DFT (r2SCAN) gives La₂Rh₃CuAl₄ (space group P-4m2) a mean Bader basin volume (La) of 21.5 Å³, a mean Bader basin volume (Rh) of 29.6 Å³, a mean Bader basin volume (Cu) of 19.4 Å³ and a mean Bader basin volume (Al) of 9.3 Å³.
DFT (r2SCAN) predicts that Cs₂PbV₂O₇ (space group R-3m) has a mean Bader basin volume (Cs) of 36.4 Å³, a mean Bader basin volume (Pb) of 21.8 Å³, a mean Bader basin volume (V) of 7.6 Å³ and a mean Bader basin volume (O) of 18.7 Å³.
r2SCAN+rVV10 predicts that C₁₈H₄₈Ge₅ (space group R3) has a mean Bader basin volume (Ge) of 16.5 Å³, a mean Bader basin volume (C) of 11.3 Å³ and a mean Bader basin volume (H) of 7.3 Å³.
r2SCAN+rVV10 gives Cs2ReO2S2 (space group C2/c) a mean Bader basin volume (Cs) of 35.9 Å³, a mean Bader basin volume (Re) of 14.8 Å³, a mean Bader basin volume (O) of 17.2 Å³ and a mean Bader basin volume (S) of 34.2 Å³.
DFT (r2SCAN) gives LaPtAu (space group Pmma) a mean Bader basin volume (La) of 20.4 Å³, a mean Bader basin volume (Pt) of 23.4 Å³ and a mean Bader basin volume (Au) of 24.5 Å³.
DFT (r2SCAN) gives Ba₂Ir₃ (space group Cmce) a mean Bader basin volume (Ba) of 25.4 Å³ and a mean Bader basin volume (Ir) of 24.5 Å³.
DFT (r2SCAN) predicts that La₂Mg₄RhAg (space group Amm2) has a mean Bader basin volume (La) of 27.4 Å³, a mean Bader basin volume (Mg) of 13.3 Å³, a mean Bader basin volume (Rh) of 44.6 Å³ and a mean Bader basin volume (Ag) of 41.6 Å³.
r2SCAN+rVV10 predicts that Ti₃VTe₈ (space group R-3m) has a mean Bader basin volume (Ti) of 10.8 Å³, a mean Bader basin volume (V) of 11.7 Å³ and a mean Bader basin volume (Te) of 36.3 Å³.
DFT (r2SCAN) gives IrAl₆Si₂ (space group P-62m) a mean Bader basin volume (Ir) of 36.9 Å³, a mean Bader basin volume (Al) of 8.2 Å³ and a mean Bader basin volume (Si) of 28.7 Å³.
DFT (r2SCAN) predicts that Sr₃RhAg (space group P2₁/c) has a mean Bader basin volume (Sr) of 25.3 Å³, a mean Bader basin volume (Rh) of 43.5 Å³ and a mean Bader basin volume (Ag) of 46.9 Å³.
DFT (r2SCAN) predicts that HfMoGe (space group Pnma) has a mean Bader basin volume (Hf) of 14.4 Å³, a mean Bader basin volume (Mo) of 17.9 Å³ and a mean Bader basin volume (Ge) of 18.9 Å³.
r2SCAN+rVV10 gives RbLiCu₂Cl₄ (space group I222) a mean Bader basin volume (Rb) of 26.2 Å³, a mean Bader basin volume (Li) of 3.6 Å³, a mean Bader basin volume (Cu) of 17.0 Å³ and a mean Bader basin volume (Cl) of 31.2 Å³.
DFT (r2SCAN) gives ZrNbNi₆ (space group P-6m2) a mean Bader basin volume (Zr) of 11.9 Å³, a mean Bader basin volume (Nb) of 12.7 Å³ and a mean Bader basin volume (Ni) of 12.4 Å³.
DFT (r2SCAN) gives IrCuZn (space group C2/m) a mean Bader basin volume (Ir) of 17.2 Å³, a mean Bader basin volume (Cu) of 11.2 Å³ and a mean Bader basin volume (Zn) of 10.9 Å³.
r2SCAN+rVV10 gives Ca(SH)I (space group P6₃mc) a mean Bader basin volume (Ca) of 14.4 Å³, a mean Bader basin volume (H) of 6.5 Å³, a mean Bader basin volume (S) of 34.8 Å³ and a mean Bader basin volume (I) of 51.1 Å³.
DFT (r2SCAN) gives MgMnAlS₄ (space group Imma) a mean Bader basin volume (Mg) of 6.3 Å³, a mean Bader basin volume (Mn) of 10.2 Å³, a mean Bader basin volume (Al) of 4.7 Å³ and a mean Bader basin volume (S) of 28.2 Å³.
DFT (r2SCAN) predicts that Ba7H12Cl2 (space group P-6) has a mean Bader basin volume (Ba) of 27.2 Å³, a mean Bader basin volume (H) of 13.5 Å³ and a mean Bader basin volume (Cl) of 31.9 Å³.
DFT (r2SCAN) gives La₂RuPt₃As₄ (space group P-4m2) a mean Bader basin volume (La) of 21.0 Å³, a mean Bader basin volume (Ru) of 18.7 Å³, a mean Bader basin volume (Pt) of 21.3 Å³ and a mean Bader basin volume (As) of 17.4 Å³.
DFT (r2SCAN) predicts that hexagonal gallium sesquisulfide (space group P6₁) has a mean Bader basin volume (Ga) of 12.5 Å³ and a mean Bader basin volume (S) of 28.3 Å³.
DFT (r2SCAN) predicts that Sc₂FeCoGa₄ (space group Pm) has a mean Bader basin volume (Sc) of 11.4 Å³, a mean Bader basin volume (Fe) of 15.7 Å³, a mean Bader basin volume (Co) of 15.8 Å³ and a mean Bader basin volume (Ga) of 17.9 Å³.
DFT (r2SCAN) gives PtCu₂ (space group I4₁/amd) a mean Bader basin volume (Pt) of 17.2 Å³ and a mean Bader basin volume (Cu) of 10.6 Å³.
DFT (r2SCAN) gives La₅Ir₃ (space group P4/ncc) a mean Bader basin volume (La) of 24.0 Å³ and a mean Bader basin volume (Ir) of 32.4 Å³.
DFT (r2SCAN) gives AcPO₄ (space group P2₁/c) a mean Bader basin volume (Ac) of 20.6 Å³, a mean Bader basin volume (P) of 2.8 Å³ and a mean Bader basin volume (O) of 14.9 Å³.
r2SCAN+rVV10 gives Tl3Pu3HfTe8 (space group R-3m) a mean Bader basin volume (Tl) of 32.5 Å³, a mean Bader basin volume (Pu) of 23.4 Å³, a mean Bader basin volume (Hf) of 15.5 Å³ and a mean Bader basin volume (Te) of 43.9 Å³.
DFT (r2SCAN) predicts that Sr₇Al₄Sn₉ (space group Fmm2) has a mean Bader basin volume (Sr) of 22.1 Å³, a mean Bader basin volume (Al) of 18.5 Å³ and a mean Bader basin volume (Sn) of 43.7 Å³.
r2SCAN+rVV10 gives SnV₄Te₈ (space group F-43m) a mean Bader basin volume (Sn) of 26.2 Å³, a mean Bader basin volume (V) of 12.2 Å³ and a mean Bader basin volume (Te) of 35.6 Å³.
DFT (r2SCAN) predicts that SrRhPdGa2 (space group P4/nmm) has a mean Bader basin volume (Sr) of 18.0 Å³, a mean Bader basin volume (Rh) of 24.2 Å³, a mean Bader basin volume (Pd) of 21.7 Å³ and a mean Bader basin volume (Ga) of 16.6 Å³.
r2SCAN+rVV10 gives C₂₆H₂₆O₈ (space group P-1) a mean Bader basin volume (C) of 9.9 Å³, a mean Bader basin volume (H) of 5.5 Å³ and a mean Bader basin volume (O) of 16.6 Å³.
DFT (r2SCAN) gives Sc(SeO₃)(OH) (space group P-1) a mean Bader basin volume (Sc) of 8.5 Å³, a mean Bader basin volume (H) of 2.0 Å³, a mean Bader basin volume (Se) of 17.3 Å³ and a mean Bader basin volume (O) of 15.1 Å³.
DFT (r2SCAN) gives Y₂Mg₃Ag₄ (space group P-3m1) a mean Bader basin volume (Y) of 16.9 Å³, a mean Bader basin volume (Mg) of 9.0 Å³ and a mean Bader basin volume (Ag) of 32.9 Å³.
DFT (r2SCAN) gives Mg₄PdAu₅ (space group P4/mmm) a mean Bader basin volume (Mg) of 5.6 Å³, a mean Bader basin volume (Pd) of 16.5 Å³ and a mean Bader basin volume (Au) of 26.6 Å³.
DFT (r2SCAN) predicts that Ba₂Ag₃Au₄In (space group P-4m2) has a mean Bader basin volume (Ba) of 27.3 Å³, a mean Bader basin volume (Ag) of 21.7 Å³, a mean Bader basin volume (Au) of 27.5 Å³ and a mean Bader basin volume (In) of 23.1 Å³.